DFT results

formula; case; theory; remark; pre-modification mean ICOHP of the back bonds to Ga that survive, at surface N that becomes bonded to 1 added H [eV]; mean ICOHP per intact N–Ga back bond in the modified surface, surface N carrying 1 added H [eV]
initially bare GaN(10-10) surface at HBr coverage of 9.1 nm⁻²; 0.99 nm² slab cell; r2SCAN+rVV10; "a rebuilt layer, which a real surface needn't reach; from a provisional projection"; -6.79; -5.67